Simulation summary

When the gas-phase reaction Cu(nacnac)(py) → Cu(nacnac) + pyridine (nacnac: N,N'-dimethyl-2,4-pentanediiminato, py: pyridine) is calculated with a collision-limit estimate on PBE0-D3(BJ) (remark: not checked against measurements), the log₁₀ of the upper-bound high-pressure-limit rate coefficient in s⁻¹ at 200 °C is 8.0, the log₁₀ of the upper-bound high-pressure-limit rate coefficient in s⁻¹ at 300 °C is 9.8 and the log₁₀ of the upper-bound high-pressure-limit rate coefficient in s⁻¹ at 400 °C is 11.1.
We ran a collision-limit estimate on ωB97M(2)//PBE0-D3(BJ) on the gas-phase reaction In(OH) → In + OH (remark: not checked against measurements; spin-orbit coupling is treated only roughly) and found that its log₁₀ of the upper-bound high-pressure-limit rate coefficient in s⁻¹ at 200 °C is -28.4, its log₁₀ of the upper-bound high-pressure-limit rate coefficient in s⁻¹ at 300 °C is -20.8 and its log₁₀ of the upper-bound high-pressure-limit rate coefficient in s⁻¹ at 400 °C is -15.5.
When the gas-phase reaction GeI → Ge + I is calculated with a collision-limit estimate on PBE0-D3(BJ) (remark: not checked against measurements; spin-orbit coupling is treated only roughly), the log₁₀ of the upper-bound high-pressure-limit rate coefficient in s⁻¹ at 200 °C is -16.5, the log₁₀ of the upper-bound high-pressure-limit rate coefficient in s⁻¹ at 300 °C is -11.2 and the log₁₀ of the upper-bound high-pressure-limit rate coefficient in s⁻¹ at 400 °C is -7.4.
We ran a collision-limit estimate on r2SCAN-D4//PBE0-D3(BJ) on the gas-phase reaction Ag(hfac)(CO) → Ag(hfac) + CO (hfac: hexafluoroacetylacetonato) (remark: not checked against measurements) and found that its log₁₀ of the upper-bound high-pressure-limit rate coefficient in s⁻¹ at 200 °C is 3.2, its log₁₀ of the upper-bound high-pressure-limit rate coefficient in s⁻¹ at 300 °C is 5.7 and its log₁₀ of the upper-bound high-pressure-limit rate coefficient in s⁻¹ at 400 °C is 7.4.
We ran a collision-limit estimate on r2SCAN-D4//PBE0-D3(BJ) on the gas-phase reaction Hf(SiMe3)4 → Hf(SiMe3)3 + SiMe3 (remark: not checked against measurements) and found that its log₁₀ of the upper-bound high-pressure-limit rate coefficient in s⁻¹ at 200 °C is -6.6, its log₁₀ of the upper-bound high-pressure-limit rate coefficient in s⁻¹ at 300 °C is -1.9 and its log₁₀ of the upper-bound high-pressure-limit rate coefficient in s⁻¹ at 400 °C is 1.4.
When the gas-phase reaction SeH(OSiMe3) → SeH + OSiMe3 is calculated with a collision-limit estimate on CCSD(T)//PBE0-D3(BJ) (remark: not checked against measurements), the log₁₀ of the upper-bound high-pressure-limit rate coefficient in s⁻¹ at 200 °C is -11.8, the log₁₀ of the upper-bound high-pressure-limit rate coefficient in s⁻¹ at 300 °C is -6.7 and the log₁₀ of the upper-bound high-pressure-limit rate coefficient in s⁻¹ at 400 °C is -3.1.
When the gas-phase reaction SnH2(NH2Me) → SnH2 + MeNH2 is calculated with a collision-limit estimate on ωB97M(2)//PBE0-D3(BJ) (remark: not checked against measurements), the log₁₀ of the upper-bound high-pressure-limit rate coefficient in s⁻¹ at 200 °C is 6.3, the log₁₀ of the upper-bound high-pressure-limit rate coefficient in s⁻¹ at 300 °C is 8.1 and the log₁₀ of the upper-bound high-pressure-limit rate coefficient in s⁻¹ at 400 °C is 9.4.
When the gas-phase reaction Cu(hfac)(PEt3) → Cu(hfac) + PEt3 (hfac: hexafluoroacetylacetonato) is calculated with a collision-limit estimate on ωB97M(2)//PBE0-D3(BJ) (remark: not checked against measurements), the log₁₀ of the upper-bound high-pressure-limit rate coefficient in s⁻¹ at 200 °C is -5.8, the log₁₀ of the upper-bound high-pressure-limit rate coefficient in s⁻¹ at 300 °C is -1.5 and the log₁₀ of the upper-bound high-pressure-limit rate coefficient in s⁻¹ at 400 °C is 1.6.
When the gas-phase reaction SiPhCl3 → SiCl3 + Ph is calculated with a collision-limit estimate on ωB97M(2)//PBE0-D3(BJ) (remark: not checked against measurements), the log₁₀ of the upper-bound high-pressure-limit rate coefficient in s⁻¹ at 200 °C is -29.0, the log₁₀ of the upper-bound high-pressure-limit rate coefficient in s⁻¹ at 300 °C is -20.6 and the log₁₀ of the upper-bound high-pressure-limit rate coefficient in s⁻¹ at 400 °C is -14.7.
We ran a collision-limit estimate on r2SCAN-D4//PBE0-D3(BJ) on the gas-phase reaction [Zn(Me-amd)2]2 → 2 Zn(Me-amd)2 (Me-amd: N,N'-dimethylacetamidinato) (remark: not checked against measurements) and found that its log₁₀ of the upper-bound high-pressure-limit rate coefficient in s⁻¹ at 200 °C is 6.5, its log₁₀ of the upper-bound high-pressure-limit rate coefficient in s⁻¹ at 300 °C is 9.1 and its log₁₀ of the upper-bound high-pressure-limit rate coefficient in s⁻¹ at 400 °C is 11.0.
We ran a collision-limit estimate on ωB97M-V//PBE0-D3(BJ) on the gas-phase reaction BCl2Br → BClBr + Cl (remark: not checked against measurements) and found that its log₁₀ of the upper-bound high-pressure-limit rate coefficient in s⁻¹ at 200 °C is -38.0, its log₁₀ of the upper-bound high-pressure-limit rate coefficient in s⁻¹ at 300 °C is -28.4 and its log₁₀ of the upper-bound high-pressure-limit rate coefficient in s⁻¹ at 400 °C is -21.6.
When the gas-phase reaction Ta(NEt)(OMe)3 → Ta(NEt)(OMe)2 + OMe is calculated with a collision-limit estimate on PBE0-D3(BJ) (remark: not checked against measurements), the log₁₀ of the upper-bound high-pressure-limit rate coefficient in s⁻¹ at 200 °C is -30.2, the log₁₀ of the upper-bound high-pressure-limit rate coefficient in s⁻¹ at 300 °C is -21.5 and the log₁₀ of the upper-bound high-pressure-limit rate coefficient in s⁻¹ at 400 °C is -15.4.